Formula  Case  Functional  Interatomic distance of the newly created Si-Si bond in the reaction product [angstrom]
Si(100)-2×1 with both atoms of every dimer capped by a single H  reaction Si-H* + SiH3(NiPr2) → Si-SiH3* + HNiPr2 (ligand exchange on a hydrogen-ended surface), 1.18 nm² cell  r²SCAN+rVV10  2.34